{"formula": "Si(111), with one H on each top Si atom", "case": "etch step (*Si)SiBr3 + HCl(g) → *SiH + SiBr3Cl(g) (HCl breaking the last Si-Si back bond), 1.15 nm² cell", "xc": "HSE06-D3(BJ)//r2SCAN+rVV10", "remark": "its k-points omit Γ, so the gap may be too wide", "theoretical pre-reaction bandgap of the thin slab with surface states [eV]": 1.85, "E_HOMO (slab, before reaction, vs. vacuum) [eV]": -5.59, "E_LUMO (slab, before reaction, vs. vacuum) [eV]": -3.74, "theoretical Eg of the thin slab at the TS, surface states included [eV]": 1.67, "theoretical thin-slab band gap including surface states after the reaction step and removal of any gaseous product [eV]": 1.85, "highest occupied energy level of the slab relative to vacuum after the reaction step and removal of any gaseous product [eV]": -5.27}
{"formula": "α-cristobalite SiO2(101) with 4.9 single silanols per nm²", "case": "etch step (*O)3Si(NH2) + H2O(g) → (*O)3Si(OH) + NH3(g) (H2O replacing NH2), 1.63 nm² cell", "xc": "HSE06-D3(BJ)//r2SCAN+rVV10", "theoretical pre-reaction bandgap of the thin slab with surface states [eV]": 6.96, "E_HOMO (slab, before reaction, vs. vacuum) [eV]": -8.25, "E_LUMO (slab, before reaction, vs. vacuum) [eV]": -1.28, "theoretical thin-slab band gap including surface states after the reaction step and removal of any gaseous product [eV]": 7.56, "highest occupied energy level of the slab relative to vacuum after the reaction step and removal of any gaseous product [eV]": -8.99, "vacuum-referenced energy of the slab's lowest unoccupied state after reaction and desorption of any volatile product [eV]": -1.43}
{"formula": "AlN(0001) with NH2 and NH3 coadsorbed on first-layer Al at fractional coverages of 0.75 and 0.25, respectively", "case": "etch step *Al + *NH2 + HCl(g) → *Al-Cl + NH3(g) (HCl turning NH2 into NH3), in-plane cell area of 1.00 nm²", "xc": "HSE06-D3(BJ)//r2SCAN+rVV10", "remark": "one edge is a state of the slab's back; other bonds change too; the polar slab has an unscreened field", "theoretical thin-slab band gap including surface states after the reaction step and removal of any gaseous product [eV]": 2.40, "highest occupied energy level of the slab relative to vacuum after the reaction step and removal of any gaseous product [eV]": -5.41, "vacuum-referenced energy of the slab's lowest unoccupied state after reaction and desorption of any volatile product [eV]": -3.01}
{"formula": "(0001)-oriented β-Si3N4 capped with F and NH at respective areal densities of 6.0 and 6.0 per nm²", "case": "etch step (*N)2(*NH)SiF + HCl(g) → (*N)2SiClF···*NH2 (HCl adding across the Si-N back bond (to *NH)), in-plane cell area of 1.50 nm²", "xc": "HSE06-D3(BJ)//r2SCAN+rVV10", "remark": "one edge is a state of the slab's back", "theoretical pre-reaction bandgap of the thin slab with surface states [eV]": 5.01, "E_HOMO (slab, before reaction, vs. vacuum) [eV]": -6.91, "E_LUMO (slab, before reaction, vs. vacuum) [eV]": -1.90, "theoretical Eg of the thin slab at the TS, surface states included [eV]": 4.25, "theoretical post-reaction thin-slab bandgap (products adsorbed, surface states included) [eV]": 5.01}
{"formula": "H-terminated Ge(111) (one H per surface Ge atom)", "case": "etch step (*Ge)3GeH + H2O(g) + H2O(g) → (*Ge)2GeH(OH) + *GeH + H2O(g) (H2O breaking the Ge-Ge back bond, with a second H2O as the proton's relay), in-plane cell area of 1.25 nm²", "xc": "HSE06-D3(BJ)//r2SCAN+rVV10", "remark": "its k-points omit Γ, so the gap may be too wide", "theoretical pre-reaction bandgap of the thin slab with surface states [eV]": 1.82, "E_HOMO (slab, before reaction, vs. vacuum) [eV]": -4.86, "E_LUMO (slab, before reaction, vs. vacuum) [eV]": -3.04, "theoretical Eg of the thin slab at the TS, surface states included [eV]": 1.77, "theoretical thin-slab band gap including surface states after the reaction step and removal of any gaseous product [eV]": 1.88, "highest occupied energy level of the slab relative to vacuum after the reaction step and removal of any gaseous product [eV]": -4.73}
{"formula": "Cl-terminated Si(001)-(2×1)", "case": "reaction AsH3(g) + Cl* → AsH2* + HCl(g) (exchange with a surface group; the two bonds swap partners) at a surface Ge atom next to Si, simulation cell of area 2.36 nm²", "xc": "HSE06-D3(BJ)//r2SCAN+rVV10", "remark": "its k-points omit Γ, so the gap may be too wide", "theoretical pre-reaction bandgap of the thin slab with surface states included [eV]": 2.29, "pre-reaction HOMO level of the slab relative to E_vac [eV]": -6.72, "pre-reaction slab LUMO (vs. vacuum) [eV]": -4.42, "theoretical thin-slab band gap including surface states after the reaction and removal of any gaseous product [eV]": 2.29, "highest occupied level of the slab relative to the vacuum level after the reaction and removal of any gaseous product [eV]": -6.58, "vacuum-referenced LUMO level of the slab after the step and desorption of any gaseous product [eV]": -4.29}